Computed values

Within PBEsol, trigonal CoAuSn2 intermetallic (P-3m1) (in the CoCuSn2 lattice) is found to have a mean distance to the nearest neighbour of 2.526 Å and a mean distance from the Au site to its 8 nearest neighbours of 2.675 Å.

Within r2SCAN, orthorhombic tantalum tungsten nitride TaWN2 (Pmm2) (remark: without LO-TO splitting) is found to have a highest zone-center phonon frequency of 604 cm⁻¹.

Within WC, HfMoTi2O8 (C2/m) is found to have a net magnetic moment of 0.2 μB per atom.

orthorhombic molybdenum vanadium niobium carbide MoV2NbC4 (Pmm2) (at p = 5 GPa) was studied in r2SCAN, where its density of states within about 0.2 eV of the Fermi level equals 0.731 states/eV per atom.

trigonal WSeTe (P-3m1) (P-3m1 site ordering, fraction of unlike pairs = 0%) was studied in rev-vdW-DF2, where its density equals 9.426 g/cm³, its mean distance to the nearest neighbour equals 2.644 Å, its lattice constant a equals 3.414 Å and its lattice constant c equals 27.25 Å.

tetragonal cobalt palladium gallium nitride Co6PdGaN2 (P4/mmm) (shear strain of +3% between the [110] and [001] directions) was studied in PBEsol, where its density of states within about 0.2 eV of the Fermi level equals 1.102 states/eV per atom, its spin polarisation near the Fermi level equals -52.71 %, its largest spin moment on one atom equals 1.397 μB, its energy relative to the unstrained cell equals 2.239 meV/atom and its shear stress equals 2.312 GPa.

Within MACE-MPA-0+D3(BJ) (machine-learned potential), tetragonal Sn2CO2 (I-4m2) is found to have a lowest optical phonon at the zone centre (negative if imaginary) of 98.54 cm⁻¹.

Within rev-vdW-DF2, Cs4ZrSnI12 (R-3m) (+2.25% biaxial strain in the (11-20) plane) is found to have a hole mass (harmonic mean over directions) of 1.035 m_e.

orthorhombic tantalum chromium carbide Ta2CrC3 (Immm) (+2% equibiaxial strain in (001)) was studied in LDA, where its density of states within about 0.2 eV of the Fermi level equals 0.493 states/eV per atom, its spin polarisation near the Fermi level equals 24.46 % and its largest spin moment on one atom equals 1.714 μB.

tetragonal barium calcium niobium oxide BaCaNb2O6 (P4/mmm) (+2.25% axial strain in the [100] direction) was studied in PBEsol, where its volume equals 13 Å³ per atom.

Within PBEsol, rhombohedral sodium lithium niobium oxide NaLiNb2O6 (R3) (+3.6% equibiaxial strain in (0001)) is found to have a volume of 12 Å³ per atom.

Within PBE, BaSrNb2O6 (P4/mmm) is found to have a density of states within about 0.2 eV of the Fermi level of 0.256 states/eV per atom, a shear modulus (Hill average) of 82.69 GPa, a Young's modulus (Hill average) of 213.8 GPa, an elastic constant C11 of 276.7 GPa, an elastic constant C12 of 138.6 GPa and an elastic constant C13 of 99.01 GPa.

tetragonal cadmium tin oxide CdSnO2 (P4mm) was studied in SevenNet-l3i5+D3(BJ) (machine-learned potential) (remark: doubtful: it relaxed to a cell whose proportions differ from the given one's by over 8%; without LO-TO splitting), where its highest zone-center phonon frequency equals 404 cm⁻¹.

Within PBE+D3(BJ), LiLaPbP2 (Pmmm) (-2.25% biaxial strain in the (001) plane) is found to have a density of states within about 0.2 eV of the Fermi level of 0.288 states/eV per atom.

Within MACE-MPA-0+D3(BJ) (machine-learned potential), lithium formate monohydrate (LiCH3O3) (ε_biax = -1.5% in the (001) plane, all other strains zero) is found to have an energy relative to the unstrained cell of 0.653 meV/atom and a mean in-plane stress, positive in tension of -0.716 GPa.

Within WC, 1T-TiSSe (P3m1) is found to have a density of states within about 0.2 eV of the Fermi level of 0.236 states/eV per atom and a mean Fermi velocity of 3.550 10⁵ m/s.

cubic scandium tin silicide ScSn3Si4 (Pm-3m) was studied in PBE, where its density equals 4.776 g/cm³, its mean distance to the nearest neighbour equals 2.815 Å, its lattice constant a equals 5.630 Å and its mean distance from the Si site to its 6 nearest neighbours equals 2.815 Å.

Within r²SCAN+rVV10, a 2D sheet of NbMoS3Se (-0.75% uniaxial strain along the shortest lattice vector) (remark: doubtful) is found to have a work function of 6.1 eV.

Within PBE+SOC, tetragonal platinum manganese antimonide PtMnSb (I-4m2) (remark: not the ground state) is found to have a net magnetic moment of 0.0 μB per atom. Experiment gives PtMnSb (C1b, F-43m) a saturation moment per atom of 1.38 μB.

Au2CuSn3 (Cmc21) was studied in PET-OMAD-S (machine-learned potential), where its shear modulus (Hill average) equals 24.48 GPa and its Young's modulus (Hill average) equals 66.91 GPa.

rhombohedral lithium bismuth oxide LiBiO3 (R-3c) (at p = 5 GPa) was studied in r2SCAN, where its mean electron effective mass equals 0.56 electron masses.

MnNi2Zn (Pmmm) was studied in PBE+rVV10L, where its density of states within about 0.2 eV of the Fermi level equals 0.440 states/eV per atom, its mean Fermi velocity equals 4.503 10⁵ m/s, its spin polarisation near the Fermi level equals 3.51 % and its largest spin moment on one atom equals 3.375 μB.

Within PET-OMat-S (machine-learned potential), rhombohedral aluminum indium nitride Al4InN5 (R-3m) (remark: without LO-TO splitting) is found to have a highest zone-center phonon frequency of 780 cm⁻¹.

Within PBEsol, rhombohedral scandium indium aluminum oxide ScIn2AlO6 (R3) is found to have a formation energy of -2.4 eV per atom.